O on As's site at the As core of the 30° Shockley partial in gallium arsenide (GaAs) in F-43m (Burgers vector 1/6⟨112⟩, line along ⟨110⟩, glide plane (111), core structure: glide set, with its core atoms paired along the line, one defect per 16.0 Å of line) was studied in DFT (r2SCAN) (remark: this method missed its lab check in Si; includes the potential of a charged line, which depends on the cell), where its defect–dislocation binding energy at E<sub>F</sub> = E<sub>V</sub> + 0.1 eV, positive for attraction equals 1.01 eV and its defect–dislocation binding energy at E<sub>F</sub> = E<sub>V</sub> + 0.65 eV, positive for attraction equals 2.11 eV. Cu on W's site at the 1/2⟨111⟩ screw dislocation in tungsten (W) in Im-3m (Burgers vector b = 1/2⟨111⟩, ξ = ⟨111⟩, linear defect density of 1 per 8.2 Å) was studied in DFT (PBEsol) (remark: the same calculation in r2SCAN missed its lab check), where its binding energy to the dislocation (positive = attractive) equals 0.93 eV.